According to r2SCAN meta-GGA, LaNi4Cu (space group P-6m2) has a magnetisation of 0.14 T and a spin polarisation at Fermi level of -55 %. According to r2SCAN meta-GGA, BaFeSn3 (space group I4mm) has a field gradient Vzz (Ba) of 1.69 ×10²¹ V/m², a field gradient's asymmetry (Ba) of 0.00, a quadrupole coupling size (Ba) of 9.64 MHz, a highest NQR line (Ba) of 4.82 MHz, a field gradient Vzz (Fe) of -2.76 ×10²¹ V/m² and a field gradient's asymmetry (Fe) of 0.00. According to r2SCAN + spin-orbit coupling, KSnBi (space group P63mc) has a valence spin splitting of 98 meV and a conduction spin splitting of 110 meV. At the r2SCAN meta-GGA level, Pd2HfGa (space group Pmmn) shows a mean interband ε2 from 800 to 2500 nm of 25.